DFT results

Formula; Space group; System; Method; Result; measured
orthorhombic PtPd2; Cmcm; on the lattice of PtNi2; EAM (force field); lowest optical phonon at the zone centre (negative if imaginary) 135.6 cm⁻¹; -
tetragonal VGeO4; I-4; -; GGA-PBEsol; lowest optical phonon at the zone centre (negative if imaginary) 119.5 cm⁻¹; -
Si2Ge3C; Imm2; +1.5% shear strain between [010] and [100]; GGA-PBEsol; lowest optical phonon at the zone centre (negative if imaginary) 88.82 cm⁻¹; -
tetragonal HfTiCu; P4/mmm; -; GGA-PBEsol; "lowest optical phonon at the zone centre (negative if imaginary) 72.24 cm⁻¹; resistivity from phonons at 300 K (in the basal plane) 36.70 μΩ cm; resistivity from phonons at 300 K (along c) 54.67 μΩ cm; electron-phonon coupling constant λ 0.382; electrons' mean free path at 300 K 5.310 nm"; -
tetragonal MoNi2Al; P4/mmm; -; r²SCAN; lowest optical phonon at the zone centre (negative if imaginary) 160.4 cm⁻¹; -
tetragonal iridium oxide; P4_2/mnm; -2% uniaxial strain along [100]; r²SCAN; lowest optical phonon at the zone centre (negative if imaginary) 179.3 cm⁻¹; -
hexagonal ScZrSnN; P6_3mc; -; GGA-PBEsol; "lowest optical phonon at the zone centre (negative if imaginary) 64.35 cm⁻¹; resistivity from phonons at 300 K (in the basal plane) 16.61 μΩ cm; resistivity from phonons at 300 K (along c) 36.93 μΩ cm; electron-phonon coupling constant λ 0.364; electrons' mean free path at 300 K 8.118 nm"; -
monoclinic calcium peroxide; C2/c; -; r2SCAN+D3(BJ)-ATM; "lowest optical phonon at the zone centre (negative if imaginary) 171.8 cm⁻¹; mean electronic relative permittivity 3.214; long-wavelength refractive index (mean over directions) 1.793"; CaO2 (tetragonal, I4/mmm): refractive index = 1.895 (at 589 nm)
cubic MgYPt2; Fm-3m; -; HISS; lowest optical phonon at the zone centre (negative if imaginary) 64.53 cm⁻¹; -
hexagonal VPtNi; P-6m2; -; r²SCAN; lowest optical phonon at the zone centre (negative if imaginary) 67.95 cm⁻¹; -
orthorhombic Ba2Br5; Ibam; -2.25% biaxial strain in the (001) plane; GGA-PBEsol; lowest optical phonon at the zone centre (negative if imaginary) 48.28 cm⁻¹; -
monoclinic CuZnInSe3; Cm; -; GGA-PBEsol; lowest optical phonon at the zone centre (negative if imaginary) 52.08 cm⁻¹; -
scheelite lutetium niobate; I4_1/a; -; GGA-PBEsol; "lowest optical phonon at the zone centre (negative if imaginary) 99.86 cm⁻¹; mean electronic relative permittivity 5.043; long-wavelength refractive index (mean over directions) 2.246; birefringence (extraordinary less ordinary index) -0.079"; -
Mg2Pd3In; R-3m; -; MACE-MPA-0 (machine-learned potential); lowest optical phonon at the zone centre (negative if imaginary) -54.79 cm⁻¹; -
Cs2RbMg3H9; R-3m; -1% uniaxial strain along [11-20]; SevenNet-0 (machine-learned potential); lowest optical phonon at the zone centre (negative if imaginary) 51.16 cm⁻¹; -
CsBrF2; Pnnm; -; r²SCAN; "lowest optical phonon at the zone centre (negative if imaginary) 25.17 cm⁻¹; mean electronic relative permittivity 2.274; long-wavelength refractive index (mean over directions) 1.508"; -